- Tl2GeSe2 (space group R-3m): HSE06 calculated E_gap 0.00 eV
- YC2 (space group C2/m): r²SCAN magnetic moment 0.00 μB/atom
- GeO2 (space group R3): r2SCAN+rVV10 magnetic moment 0.00 μB/atom
- Sr2FeH5F (space group I4mm): HSE06 calculated Eg^dir 4.06 eV
- Na5CuPoO2 (space group P4/mmm): HSE06 calculated Eg^dir 2.31 eV
- CaCd2TeO6 (space group P21/c): r2SCAN, averaged at 300 K average effective mass of holes 8.04 m_0
- CrSI (space group F-43m): HSE06 calculated E_gap 1.68 eV
- LiSrP (space group P63/mmc): r2SCAN+rVV10 calculated Eg^dir 1.85 eV
- NaInNb2Te4 (space group P-3m1): r2SCAN+rVV10 volume 25.9 Å³/atom
- Ag2YBiS4 (space group R-3m), temperature: 300, doping: 20: r2SCAN's bands with HSE06's correction to the gap (with spin-orbit coupling) calculated Eg with SOC (negative values indicate band overlap) 1.08 eV
- Li2HgSCl2 (space group Cmc21): r2SCAN+rVV10 volume 22.5 Å³/atom
- PbF3 (space group R-3): GGA-PBEsol density 5.14 g cm⁻³
- SrCdO2 (space group P3121): r²SCAN magnetic moment 0.00 μB/atom
- Pb3GeS4 (space group P-1): r²SCAN static k value 39.1
- NaB6 (space group Pm-3m): r²SCAN magnetic moment 0.00 μB/atom
- antiperovskite Ca3SnO (space group Pm-3m): r²SCAN ΔHf -1.81 eV/atom